Simulation summary

Yb₂EuSbBr₃ (P4/mmm, #123) by r²SCAN+rVV10 -> net magnetic moment μ 1.0 μB per atom
ordered MnTe₁.₅Se₀.₅ (Pm, #6) by r²SCAN+rVV10 -> net magnetic moment μ 1.0 μB per atom
ScMnNi4 (F-43m) by DFT (r2SCAN) -> net magnetic moment μ 0.9 μB per atom
Mo₁₅Cs₂S₁₉ (R3̄c, #167) by DFT (r2SCAN) -> net magnetic moment μ 0.0 μB per atom
Cr₄ZnSe₈ (F4̄3m, #216) by DFT (r2SCAN) -> net magnetic moment μ 0.8 μB per atom
Ag₆SF₅ (C2/m, #12) by DFT (r2SCAN) -> net magnetic moment μ 0.0 μB per atom
Sc₅Sb₂ (Cmcm, #63) by DFT (r2SCAN) -> net magnetic moment μ 0.1 μB per atom
C₁₀H₇Fe₂NO₇Se₂ (P1̄, #2) by r²SCAN+rVV10 -> net magnetic moment μ 0.0 μB per atom
UMgNaCl₆ (P3̄1c, #163) by r²SCAN+U -> net magnetic moment μ 0.3 μB per atom
Rb2BaPuO5 (Immm) by r²SCAN+U -> net magnetic moment μ 0.0 μB per atom
Ru₂TlLiO₈ (R3̄, #148) by DFT (r2SCAN) -> net magnetic moment μ 0.2 μB per atom
LaFe2GeN (Cmcm) by DFT (r2SCAN) -> net magnetic moment μ 0.0 μB per atom
Sc5Mg (P4/mmm) by DFT (r2SCAN) -> net magnetic moment μ 0.3 μB per atom
Al₃Fe₄Ta (P4/mmm, #123) by DFT (r2SCAN) -> net magnetic moment μ 0.0 μB per atom
Cu(NH₃)₂CO₃ (P2₁/c, #14) by r²SCAN+rVV10 -> net magnetic moment μ 0.0 μB per atom
AgMgS₂O₈ (P1̄, #2) by DFT (r2SCAN) -> net magnetic moment μ 0.0 μB per atom
In₃FeLa₃Ge₂ (P6̄2m, #189) by DFT (r2SCAN) -> net magnetic moment μ 0.0 μB per atom
CoTa₄C₂ (Cmcm, #63) by DFT (r2SCAN) -> net magnetic moment μ 0.0 μB per atom
Ni₈CoFe₂ (C2/m, #12) by DFT (r2SCAN) -> net magnetic moment μ 1.2 μB per atom
Th₂NBr₃ (C2/m, #12) by r²SCAN+rVV10 -> net magnetic moment μ 0.0 μB per atom
Zr5Zn2Bi (I4/mcm) by DFT (r2SCAN) -> net magnetic moment μ 0.6 μB per atom
Mn₃ZnO₇ (R3̄, #148) by r²SCAN+U -> net magnetic moment μ 0.8 μB per atom
Zn₁₇Pu₂ (R3̄m, #166) by DFT (r2SCAN) -> net magnetic moment μ 0.0 μB per atom
OsBrCl6 (C2/c) by r²SCAN+rVV10 -> net magnetic moment μ 0.0 μB per atom
PdUSe4 (P2/m) by r²SCAN+rVV10 -> net magnetic moment μ 0.0 μB per atom
Mg2NiPt (Fm-3m) by DFT (r2SCAN) -> net magnetic moment μ 0.0 μB per atom
Co₂Y₃La (C2/m, #12) by DFT (r2SCAN) -> net magnetic moment μ 0.1 μB per atom
Pt₄Ti₃Si₄ (Immm, #71) by DFT (r2SCAN) -> net magnetic moment μ 0.0 μB per atom
Co2AsTe (P-6m2) by DFT (r2SCAN) -> net magnetic moment μ 0.6 μB per atom
Cu₆Pd₅Co (Immm, #71) by DFT (r2SCAN) -> net magnetic moment μ 0.0 μB per atom
Cu₂CoSc₃ (Cmmm, #65) by DFT (r2SCAN) -> net magnetic moment μ 0.0 μB per atom
NpY₂Ca₃N₆ (C2/m, #12) by DFT (r2SCAN) -> net magnetic moment μ 0.0 μB per atom